DFT results

| Crystal | Space group | Case | Method | Remark | Result |
|---|---|---|---|---|---|
| Al(CH3)I2* → Al(CH3)I* + I*, Al/Cu-terminated θ-CuAl2(101) | - | - | RPBE//rev-vdW-DF2 | this method puts whole depositions too far uphill | reaction energy with each species adsorbed separately -0.19 eV |
| Ga–P oxidation by H2O2(aq) in GaP modeled as the Ga(OH)2(H2O)-PH2 cluster | - | stepwise oxidation mechanism, +1 explicit H2O, 1 M etchant | ωB97M-V/C-PCM//B3LYP-D4 | this method missed its lab check; the change with temperature is unreliable; B3LYP-D4 and ωB97M-V disagree, so the saddle may be misplaced; probably too high, as this functional overestimates saddles with a long O-O bond; the metal has fewer neighbors than in many solids, so may react far more easily than its film; the metal may hold too few waters; ωB97M-V's barriers on metals are below measured ones | common logarithm of the transition-state theory (TST) rate per bond per second in 1 molar etchant at 80 °C -1.7 |
| α-quartz GeO2 | P3121 | Mg on Ge's site, net spin 0 μB at charge 0 and 1 μB at charge -1, in a metastable form at charge 0 | DD-r2SCAN | it has rearranged away from the named sites; a lower electronic state was found; one vibration describes it poorly; such barriers missed their lab check, and real ones can be far lower | classical activation energy for hole capture at charge -1, from the CC diagram 0.02 eV |
| non-crystalline In–Ga–Zn oxide with [In]:[Ga]:[Zn] = 3:1:1 | - | O atom (bonded to 2 In and 2 Zn at 2.05 to 2.17 Å), pristine structure from quench run 7 | LAK on r2SCAN geometries | such values missed their lab check; a learned potential made the glass | nuclear quadrupole coupling constant C_Q of ¹⁷O 2.07 MHz |